Calculated properties

[r2SCAN+rVV10] substrate-free HfO2 film 6 cation layers thick, cut parallel to the (010) plane of the monoclinic P21/c crystal, NH-for-O exchange at a coverage of 1 per 26 Å² on each surface (remark: not checked against measurements): in-plane surface stress τ in the direction of the 5.09 Å cell vector (positive in tension) = 0.43 N/m, surface stress f⊥ (perpendicular to the 5.09 Å cell edge, positive for tension) = 4.42 N/m, absolute in-plane shear surface stress parallel to the 5.09 Å cell edge = 0.99 N/m
[r2SCAN+rVV10] Cu(111) (clean surface), full inhibitor layer of hexamethyldisilazane (bound by SiMe3(NHSiMe3) → Si2C6H18N* + ½ H2), 1.48 nm² slab cell, inhibitor loading 2.7 molecules/nm² (remark: this method missed its lab check on layers' densities and losses; the full layer is unfavourable at 200 °C and 100 Pa; this layer may not form): mean reaction energy, ΔE_rxn, per molecule = -0.14 eV, reaction energy of putting back the most weakly held molecule = -0.26 eV
[DFT-r2SCAN] a-In-Ga-O (cation ratio In:Ga = 1:1), O atom (neighbours Ga at 1.82 Å (which has 4 O), Ga at 1.90 Å (3 O), In at 2.14 Å (4 O); 2.92 Å from the defect) at an O vacancy (charge +1; the missing O was bonded to 3 Ga; nearest metals Ga at 1.9 Å, Ga at 2.1 Å, Ga at 2.3 Å, Ga at 3.3 Å and In at 3.4 Å) (remark: a learned potential made the glass; the structure isn't a minimum in HSE06; it may ionize in a larger cell; this form is never the stable one in HSE06): site-projected s spin magnetisation (PAW sphere) = 0.008 electrons, p-orbital spin population in the atom's PAW sphere = 0.038 electrons
[scalar-relativistic r2SCAN] isolated system of two neutral rhodium atoms, lowest-energy electronic solution found, vs. two non-interacting atoms (remark: not checked against measurements): interaction energy at a separation of 0.8 Å = 550.0 eV, interaction energy at a separation of 0.9 Å = 321.2 eV, interaction energy at a separation of 1 Å = 192.0 eV, interaction energy at a separation of 1.1 Å = 116.5 eV, interaction energy at a separation of 1.2 Å = 71.05 eV, interaction energy at a separation of 1.3 Å = 43.14 eV
[r2SCAN+rVV10] one Mn adatom on free-standing monolayer h-BN with a tetravacancy (one N and its three neighbours removed) with O substituted at all 6 rim sites, adsorption geometry, 68-atom sheet under periodic boundary conditions: E_HOMO − E_vac (atom side) = -3.70 eV, lowest unoccupied eigenvalue aligned to the electrostatic vacuum potential on the atom's side = -2.08 eV
[DFT-r2SCAN] H interstitial in an amorphous SiO2 stack sandwiched between TiN(001) electrodes, with 1.7 more O atoms per nm², at interface 1, 2.0 Å away from the last atomic plane of the electrode, 8.6×10¹³ cm⁻² (remark: one site in one model; only its sign was checked against measurements): shift in electron barrier height (positive if the EWF increases) = 0.26 eV
[DFT-HSE06] an O vacancy near the interface of monoclinic HfO2(001) on amorphous SiO2, 5.9 Å into the monoclinic HfO2 from interface 1, at a site bonded to 3 Hf, Fermi level at the VBM of monoclinic HfO2, against O2 molecules (remark: one site in one model; not checked against measurements): formation energy of the +2 charge state = -1.03 eV, formation energy of the +1 charge state = 2.54 eV, formation energy of the 0 charge state = 6.59 eV, formation energy of the -1 charge state = 12.01 eV, formation energy of the -2 charge state = 17.57 eV
[optB88-vdW//rev-vdW-DF2] reaction IrCp(CO)2(g) + 9/4 H2(g) → Ir(s) + 3/4 CpH(g) + 2 CO(g) + 5/4 CH4(g) (remark: this method missed its lab check, putting depositions too far uphill): reaction energy (electronic) = -0.38 eV, ΔrG at 200 °C, pi = 1 bar for every gas = -0.84 eV, ΔrG at 300 °C, pi = 1 bar for every gas = -0.99 eV, ΔrG at 400 °C, pi = 1 bar for every gas = -1.12 eV
[r2SCAN ΔSCF on HSE06 geometries] SiO2 film on the Si(001) substrate in model 4, mean line of the regular Si atoms inside the amorphous SiO2 in a stack (remark: one small model of the interface; the frozen core made Si's shifts 12% too large in test molecules; includes this model's interface dipole): ΔEB(Si 2p) referenced to the average line position inside the silicon = 4.19 eV
[rev-vdW-DF2] N(CH3)2 adsorbed on Mo(110), 1.12 nm² of surface per periodic cell (remark: the surface itself rearranges; a forced packing, past saturation): work function for an areal density of 7.1 adsorbates per nm² = 2.89 eV, q_Bader per adsorbate (average, 7.1 nm⁻²) = -0.55 e
[transition-state theory on r2SCAN+rVV10] compacted amorphous SiO2, reaction Si-O + H2O → Si-OH + H-O of one molecule with one Si-O bond, at a typical Si–O–Si linkage of 131°, breaking bond 1.63 Å, target Si bonded to 4 O, leaving O to 2 Si (remark: not checked against measurements; the glass is a bond-switching model; other bonds change too; may be several orders of magnitude too high; includes the molecule's move from another atom, where it may react more easily; the attacked bond doesn't fully break; no tunnelling or back reaction): intrinsic rate constant at 25 °C with the molecule in place at the bond (log10 of the value in s⁻¹) = -14.6
[TASK] missing O atom with N added, near the boundary of amorphous Al2O3 on amorphous InGa3Zn2O8, 1.2 Å deep in a-Al2O3, measured from interface 1 (remark: one site in one model; the glass itself may hold the carrier; the same calculation in HSE06 missed its lab check): +2/+1 trap level above the valence band edge of amorphous InGa3Zn2O8 = 0.55 eV, +1/0 trap level above the valence band edge of amorphous InGa3Zn2O8 = 0.62 eV, 0/-1 trap level above the valence band edge of amorphous InGa3Zn2O8 = 0.99 eV
[DFT-r2SCAN] V_O in a-In-Ga-Zn-O (In:Ga:Zn = 2:1:3), 162-atom cell, configuration 2 (remark: a learned potential made the glass; not checked against measurements; the RPA puts such levels lower in energy): EC − ε(+2/0) with each charge state at its lowest-energy site = -0.61 eV
[scalar-relativistic r2SCAN] free pair of neutral antimony and bismuth atoms, lowest state identified, spin-unrestricted SCF (remark: spin-contaminated, so the true ground state's may differ): net number of unpaired electrons at 0.9 Å = 0.00
[DFT-PBEsol] wurtzite GaN doped with 4.17% Er on the cation sites, zero stress, single Ga46Er2N48 SQS, homogeneous polarization switching via the nonpolar h-BN-like phase (remark: the same calculation in r2SCAN+rVV10 missed its lab check; real films switch at far lower fields): intrinsic switching field from the maximum slope of the energy path, forward = 37.3 MV/cm, intrinsic Ec from the steepest slope of the path (backward) = 37.4 MV/cm
[PBEsol ΔSCF on r2SCAN+rVV10 geometries] bare TiN(100), surface Ti atom (bonded to 5 N, and to Cl of the adsorbate; 0.1 Å below the adsorbate-free surface's top heavy atom; one of 3 alike) beside the adsorbed product of the step HfCl4 → HfCl3* + Cl*, coverage 0.86 per nm² (remark: its lab check passed, but had no case like this; the program warned about the relaxation's electronic state; its calibration, in a metal, may not carry over; the product may have lower forms): Ti 2p3/2 binding energy (referenced to the Fermi level, calibrated to one measured line) = 454.75 eV
[PBEsol on HSE06 geometries] SiO2 on Si3N4 (model 2), Si dangling bond (backed by three N) (charge +1; 6.4 Å into the amorphous Si3N4 from the interface; nearest its centre are Si at 0.0 Å, N at 1.6 Å and N at 1.7 Å) in a stack (remark: atoms' shifts narrowly missed their lab check; one small model of the interface): initial-state Si 2p binding energy shift due to the defect, for a single atom 2.6 Å from the defect centre = 0.91 eV, initial-state Si 2p binding energy shift due to the defect, for a single atom 2.9 Å from the defect centre = 0.57 eV, defect-induced initial-state Si 2p binding-energy shift for one atom 3.0 Å from the defect center (lower-valued of 2 site types at that distance) = 0.54 eV, initial-state Si 2p core-level shift (CLS) in binding energy due to the defect for a single atom at 3.0 Å from its centre (higher in value of 2 inequivalent sites there) = 0.63 eV, defect-induced initial-state N 1s binding-energy shift for one atom 3.4 Å from the defect center (lower-valued of 2 site types at that distance) = 0.53 eV, initial-state N 1s core-level shift (CLS) in binding energy due to the defect for a single atom at 3.4 Å from its centre (higher in value of 2 inequivalent sites there) = 0.63 eV
[DFT-HSE06] m-ZrO2, Ni diffusing interstitially, path: the lowest for long-range travel within one plane, charge 0 (remark: not checked against measurements): migration energy barrier = 1.72 eV, migration volume (positive if pressure raises the barrier) = 7.6 Å³, rate of change of the diffusion barrier with equibiaxial tensile strain in the (001) plane = -94 meV/%, dE_m/dε (uniaxial stress ∥ [100], tensile ε > 0) = -65 meV/%
[DFT-PBEsol] rock-salt Al0.67Sc0.33N with 12.5% Ge substitution and 4.17% compensating cation vacancies (both per cation site), zero external stress, random alloy modelled by one Al24Sc16Ge6N48 SQS (remark: not checked against measurements): a lattice parameter = 4.229 Å
[PBEsol ΔSCF on r2SCAN+rVV10 geometries] pristine NiAl(110), surface Al atom (bonded to 6 Ni and 3 Al, and to Cl and W of the adsorbate; 0.1 Å above the adsorbate-free surface's top heavy atom) beside reacted WCl6 (split into Cl4W (on Al and Ni) and 2 × Cl (on Al and Ni)), areal coverage of 1.08 per square nanometer (remark: its lab check passed, but had no case like this; its calibration, in a metal, may not carry over; other products may be lower): Al 2p3/2 binding energy (referenced to the Fermi level, calibrated to one measured line) = 72.93 eV
[B2GP-PLYP-D3(BJ)//ωB97X-D3(BJ)] gas-phase dissociation VCp2 → VCp + Cp (remark: not checked against measurements): ΔE_diss(0 K) = 5.14 eV
[r2SCAN ΔSCF on r2SCAN+rVV10 geometries] pristine RuAl(110), C atom (bonded to H, 2 C and Co; one of 5 alike) of intact adsorbed CoCp(CO)2, areal coverage of 1.00 per square nanometer (remark: not checked against measurements): core-level C 1s binding-energy shift (relative to C bonded to H, 2 C and Co in gaseous CoCp(CO)2, after adding the adsorbate-free surface's work function) = -1.55 eV, initial-state part of the C 1s shift (relative to C bonded to H, 2 C and Co in gaseous CoCp(CO)2, after adding the adsorbate-free surface's work function) = 0.83 eV, final-state (screening) part of the C 1s shift (relative to C bonded to H, 2 C and Co in gaseous CoCp(CO)2, after adding the adsorbate-free surface's work function) = -2.38 eV
[r2SCAN-D4//ωB97X-D3(BJ)] vapor-phase abstraction reaction of Zn(C2H5)2 with hydrogen atoms producing Zn(CH3CH)(C2H5) and H2 (remark: the same calculation in ωB97M-V missed its lab check on activation energies): enthalpy of activation at 298 K (doublet pathway, from separated reactants) = -8.9 kJ mol⁻¹
[rev-vdW-DF2] NH3* on the N-terminated ε-TaN(10-11) surface: ΔE_ZPE upon adsorption = 0.11 eV, net Bader charge of the adsorbate = 0.08 e, Δφ on adsorption at 1.12 nm² per adsorbate = -0.80 eV, largest harmonic frequency of the adsorbed species = 3448 cm-1